Simulation summary

Ce3ZrO8 [C2/m], at 20 GPa by SevenNet-l3i5 (machine-learned potential) (remark: without LO-TO splitting) -> highest optical phonon frequency at Γ 632 1/cm
SbI3Cl8 [P-1] by r2SCAN+D3(BJ)-ATM -> static ε<sub>r</sub> 6.9
monoclinic K<sub>4</sub>AgAlSn<sub>2</sub> [C2/m, #12] by PET-OMAD-S (machine-learned potential) -> wavenumber of the lowest-lying optical phonon at the Brillouin zone centre (negative if imaginary) 29.90 1/cm
tetragonal PbZnSTe [P4/mmm, #123], P = 0.5 GPa by PET-MAD-S 1.6 (machine-learned potential) -> cell volume per atom 25.7 Å^3/atom